Compound & Space group & Case & Theory & Lattice parameter a [Å] & Unit cell dimension c [Å] & Density [g/cm3] & Average nearest-neighbor distance [Å] & Minimum first-shell distance around Ge [Å] & Longest Ge–neighbour distance in the first coordination sphere [Å] & experiment \\
\hline
tetragonal Ge (germanium) & P4$_{3}$2$_{1}$2 & +1% isotropic strain within the (001) plane & DFT-HSE06 & 5.995 & 6.992 & 5.759 & 2.497 & 2.497 & 2.516 & Ge (γ, tP12, P43212): density 5880 kg/m³ (metastable, decompressed from high pressure); unstrained Ge (γ, tP12, P41212): a = 5.93, c = 6.98 Å (metastable, decompressed from β-Ge) \\